{"compound": "NpB12", "space_group": "Fm-3m", "method": "r²SCAN", "calculated bandgap [eV]": 0.00}